Calculated properties

Task: estimate the rev-vdW-DF2 result for Rb2CaCdF6 [Fm-3m, cubic].
Answer: CBM effective mass 0.54 m0

Q: What does DFT-PBEsol give for ScGa2AlO6 [C2/m, monoclinic]?
A: The CBM effective mass is 0.34 m0.

Task: estimate the DFT-r2SCAN result for SrIn2S4 [I422].
Answer: CBM effective mass 0.30 m0

Q: What does TASK give for K2PtS2 [Cmc21, orthorhombic]?
A: The CBM effective mass is 0.91 m0.

Q: What does HLE16 give for LiMgP [P63mc, hexagonal]?
A: The CBM effective mass is 0.44 m0.

Q: What does DFT (LDA) give for K2NaAg3Sb2 [R-3m, rhombohedral]?
A: The CBM effective mass is 0.31 m0.

Task: estimate the TASK result for KNaLiAs [R3m].
Answer: CBM effective mass 0.30 m0

Q: What does AM05 give for BeMgCd2Te4 [Cm, monoclinic]?
A: The CBM effective mass is 0.12 m0.

Q: What does DFT-r2SCAN give for BaCaPdO4 [P2/m, monoclinic]?
A: The CBM effective mass is 1.88 m0.

Q: What does DFT-r2SCAN give for Au3NbTe4 [P-43m, cubic] (remark: doubtful)?
A: The CBM effective mass is 1.14 m0.

Q: What does DFT-r2SCAN give for K2ZrBr5I [I4mm, tetragonal] (remark: doubtful)?
A: The CBM effective mass is 1.58 m0.

Task: estimate the DFT-r2SCAN result for Rb4HgP2 [R-3m, rhombohedral].
Answer: CBM effective mass 0.30 m0